Li3PS4 (space group P-43m), start: r²SCAN
functional: GW (G0W0 from r2SCAN)
calculated band gap E_g: 5.76 eV

Ba3Cu2F4S2 (space group Fmmm)
functional: DD-r2SCANH with spin-orbit coupling
calculated band gap E_g: 3.98 eV

NiPtAs (space group P-62m)
functional: r²SCAN
calculated band gap E_g: 0.00 eV

F3RbSr (space group R-3)
functional: HSE
calculated band gap E_g: 7.94 eV